rVV10 run on C4Se6 in P21/c, monoclinic finished: theoretical band-gap energy = 1.06 eV
HSE06 run on Li4SiGeS6 in Cm, monoclinic, under biaxial strain of +1.5% in the (001) plane finished: theoretical band-gap energy = 2.43 eV